DFT results

monoclinic TaScO$_{4}$ (Pc, no. 7) by SevenNet-0 (machine-learned potential) (remark: without LO-TO splitting) -> ω$_{max}$(Γ) 771 cm^-1
cubic Co (Fd$\bar{3}$m, no. 227) by MEAM (force field) -> Hill-averaged shear modulus G$_{H}$ 88.19 GPa, Hill Young's modulus E$_{H}$ 227.7 GPa, ΔE vs. HCP 145.4 meV/atom, Poisson's ratio (Voigt–Reuss–Hill average) 0.291, polycrystalline longitudinal sound velocity 5.925 km/s, S-wave velocity of the polycrystalline material 3.218 km/s; vs measured: Co (P63/mmc): shear modulus 76.5 GPa, longitudinal speed of sound 5.88 km/s (293 K), transverse speed of sound 3.1 km/s (293 K); Co (fcc + hcp): Poisson's ratio 0.32 (polycrystal, cast, mixed 33% fcc and 67% hcp); Co (hcp, P63/mmc): Young's modulus 206.8 GPa